Computed values

Compound & Symmetry & Method & Result \\
\hline
La4Y2SbP3 & Amm2 & r2SCAN & density 5.783 g/cm³; mean distance to the nearest neighbour 2.996 Å; lattice constant a 4.200 Å; lattice constant b 11.44 Å; lattice constant c 11.33 Å; mean distance from Sb to its 9 nearest neighbours 3.287 Å \\
Mn2CrCo6Ge3 & C2/m & PBEsol & density 8.848 g/cm³; mean distance to the nearest neighbour 2.458 Å; lattice constant a 8.155 Å; lattice constant b 5.537 Å; lattice constant c 6.293 Å; β of the conventional cell 104.4 ° \\
monoclinic Ge$_2$SnCl$_7$F & Cm, monoclinic & r2SCAN+rVV10 & density 3.178 g/cm³; mean distance to the nearest neighbour 2.292 Å; lattice constant a 11.12 Å; lattice constant b 8.731 Å; lattice constant c 6.052 Å; β of the conventional cell 109.1 ° \\
triclinic ordered CuGa$_2$S$_3$I$_{0.5}$Br$_{0.5}$ & P1, triclinic & r2SCAN & density 4.323 g/cm³; mean distance to the nearest neighbour 2.302 Å; lattice constant a 6.580 Å; lattice constant b 7.428 Å; lattice constant c 7.645 Å; mean distance from Br to its 2 nearest neighbours 2.458 Å \\